First-principles data

HSE gives F interstitial near the amorphous Al₂O₃/amorphous InGaZn₄O₇ interface (at a depth of 0.1 Å in amorphous Al₂O₃ from interface 1, bonded to 1 Al + 1 Zn for q = +1 and to 2 Al for q = -1) (remark: one site in one model; the glass itself may hold the carrier; includes a wider rearrangement of the stack; involves a charge at which the stack's own anions bond to each other; the defect moves or rebonds away from this site; not converged with the cell's size; this method missed its lab check) a (+1/-1) charge transition level above the a-InGaZn₄O₇ VBM of 0.77 eV, an E_CBM(a-InGaZn₄O₇) − ε(+1/-1) of 1.70 eV, a (+1/-1) charge transition level above the a-Al₂O₃ VBM of 0.63 eV and an E_CBM(a-Al₂O₃) − ε(+1/-1) of 4.81 eV.

TASK gives C interstitial near the amorphous HfO₂/amorphous InGaZn₄O₇ interface (1.7 Å deep in a-InGaZn₄O₇ from interface 2, 3 O bonded in charge state +4, 2 O + 1 Zn bonded in charge state +2) (remark: one site in one model; one charge is only metastable; the glass itself may hold the carrier; not converged with the cell's size; the same calculation in HSE06 missed its lab check) a (+4/+2) charge transition level above the a-InGaZn₄O₇ VBM of 2.64 eV.